Computed values

* Ga9Ni2Sr in P6/mmm: r²SCAN+SOC D(E) averaged from about 0.4 eV below to about 0.4 eV above EF 0.320 states/eV per atom
* TiNb2V3N6 in P1, neutral V-on-Nb antisite (site 1 of 2), 36-atom cell: GGA-PBEsol D(E) averaged from about 0.4 eV below to about 0.4 eV above EF 0.592 states/eV per atom